| Crystal | System | Theory | Displacement of Re from the lattice site [Å] |
|---|---|---|---|
| magnesium oxide | point defect Re_Mg, charge +2, 3 unpaired electrons | DFT-r2SCAN | 0.00 |